DFT results

Calculations on Ba$_{2}$CuAs$_{2}$ in C2/m, No. 12 with r2SCAN+rVV10 yield a Ba 5p orbital occupancy per atom of 6.0, an occupied Ba 5p band centre relative to E$_{F}$ of -13.94 eV, a Cu 3d orbital occupancy per atom of 9.8, an occupied Cu 3d band centre relative to E$_{F}$ of -3.30 eV, an As 4s orbital occupancy per atom of 1.8 and an occupied As 4s band centre relative to E$_{F}$ of -10.58 eV.

With r2SCAN+U, we obtain for K$_{4}$ScPu$_{3}$O$_{12}$ in I4/m, No. 87 a K 3p orbital occupancy per atom of 5.9, an occupied K 3p band center relative to the valence band maximum of -12.00 eV, a Sc 3d orbital occupancy per atom of 1.1, an occupied Sc 3d band center relative to the valence band maximum of -2.71 eV, a Pu 6d orbital occupancy per atom of 1.6 and an occupied Pu 6d band center relative to the valence band maximum of -3.41 eV.

With r2SCAN+rVV10, we obtain for Sr$_{4}$AsSe$_{2}$Cl in I4/mmm, No. 139 an As 4s orbital occupancy per atom of 1.8, an occupied As 4s band center relative to the valence band maximum of -8.81 eV, an As 4p orbital occupancy per atom of 5.0, an occupied As 4p band center relative to the valence band maximum of -0.65 eV, a Se 4p orbital occupancy per atom of 5.4 and an occupied Se 4p band center relative to the valence band maximum of -2.36 eV.

Calculations on Li$_{8}$Ti$_{4}$O$_{11}$ in P1, No. 1 with r2SCAN+U yield a Ti 3d orbital occupancy per atom of 2.0, an occupied Ti 3d band center relative to the valence band maximum of -5.29 eV, an O 2p orbital occupancy per atom of 5.1 and an occupied O 2p band center relative to the valence band maximum of -4.99 eV.